Calculated properties

Q: What does DFT-r2SCAN give for Fe3Co3IrIn (Pmmm)?
A: The magnetization M is 1.86 μB/atom.

Q: What does rev-vdW-DF2 give for a freestanding sheet of alpha-titanous chloride (2 layers)?
A: The magnetization M is 0.25 μB/atom.

Q: What does DFT-PBEsol give for the (001) K2NiF4-type dipotassium manganese tetrafluoride surface (6.6 Å film)?
A: The magnetization M is 0.71 μB/atom.

Q: What does PW91 give for CoNiAl₂ (P4/mmm)?
A: The magnetization M is 0.13 μB/atom.

Q: What does DFT-r2SCAN give for H2NiO2 (P-3m1)?
A: The magnetization M is 0.40 μB/atom.

Task: estimate the DFT-PBE result for the (110) facet of ferric antimonate (FeSbO₄) (I4₁md) (7.1 Å film).
Answer: magnetization M 0.39 μB/atom

Task: estimate the DFT (LDA) result for a freestanding sheet of InCr₂FeO₄Cl₄ (remark: not the ground state).
Answer: magnetization M 0.85 μB/atom

Q: What does DFT-r2SCAN give for the (100) CoCu₂ surface (C2/m) (18.4 Å film)?
A: The magnetization M is 0.59 μB/atom.

Task: estimate the DFT-PBEsol result for the (10-10) surface of CoAl (R-3m) (5.4 Å film).
Answer: magnetization M 0.40 μB/atom

Q: What does WC give for V₂AlB₂ (Cmmm)?
A: The magnetization M is 0.16 μB/atom.

Task: estimate the DFT-PBEsol result for a (100) film of YMnAl (about 10 Å thick (on the ordered crystal's own axes)).
Answer: magnetization M 0.84 μB/atom

Task: estimate the DFT (LDA) result for the (110) B2 CoFe surface (Pm3̄m) (6.0 Å film).
Answer: magnetization M 2.24 μB/atom

Q: What does DFT-PBEsol give for the (110) Fe₃Co₂Al surface (P4/mmm) (7.9 Å film)?
A: The magnetization M is 1.75 μB/atom.

Task: estimate the DFT-PBEsol result for the (001) fcc nickel surface (5.3 Å film).
Answer: magnetization M 0.71 μB/atom

Task: estimate the DFT-PBE result for the (110) surface of CePdBi (F-43m) (12.1 Å film).
Answer: magnetization M 0.33 μB/atom

Q: What does DFT-PBEsol give for SrIrO₃ (Cmcm)?
A: The magnetization M is 0.07 μB/atom.

Q: What does rev-vdW-DF2 give for 1T-vanadium(IV) telluride (P3̄m1)?
A: The magnetization M is 0.25 μB/atom.

Q: What does rev-vdW-DF2 give for CrTaTe4 (Pmn21)?
A: The magnetization M is 0.46 μB/atom.

Task: estimate the DFT-PBEsol result for Ce₂BiO₂ (I4/mmm).
Answer: magnetization M 0.21 μB/atom

Q: What does DFT-PBEsol give for the (112̄0) MnPdTe₂ surface (P3̄m1) (4.1 Å film)?
A: The magnetization M is 0.77 μB/atom.

Task: estimate the DFT-PBEsol result for GdFe₂Ge₂ (I4/mmm).
Answer: magnetization M 1.29 μB/atom

Q: What does MS2 give for FeScInS4 (Imma)?
A: The magnetization M is 0.57 μB/atom.

Q: What does r2SCAN+rVV10 give for the (112̄0) O3-type sodium thiochromite surface (8.8 Å film)?
A: The magnetization M is 0.75 μB/atom.

Q: What does vdW-DF-C09 give for the (110) Fe₂CoNi surface (P4/mmm) (6.8 Å film)?
A: The magnetization M is 1.77 μB/atom.

Q: What does DFT-r2SCAN give for Hf2MnAs2 (Cm)?
A: The magnetization M is 0.67 μB/atom.

Q: What does DFT-PBEsol give for a (111)-cut slab of cobalt metal (Co) (about 8 Å thick, with Pt for the outermost Co)?
A: The magnetization M is 0.96 μB/atom.

Task: estimate the DFT-PBEsol result for the (010) facet of vanadium(IV) oxide (VO₂) (Pnma) (3.8 Å film).
Answer: magnetization M 0.33 μB/atom

Q: What does DFT-r2SCAN give for Fe₂PtNi₉ (P4/mmm)?
A: The magnetization M is 1.08 μB/atom.

Task: estimate the DFT (LDA) result for the (001) Co₃Cu₂ surface (Immm) (12.1 Å film).
Answer: magnetization M 0.92 μB/atom

Q: What does DFT-HSE06 give for the (010) Nb₂WVO₈ surface (Cmm2) (10.2 Å film) (remark: not the ground state)?
A: The magnetization M is 0.14 μB/atom.

Q: What does DFT-PBEsol give for NaCl-type gadolinium monoantimonide?
A: The magnetization M is 3.49 μB/atom.

Q: What does DFT-r2SCAN give for the (100) surface of CaMnSn (P4/nmm) (8.9 Å film) (remark: not the ground state)?
A: The magnetization M is 1.39 μB/atom.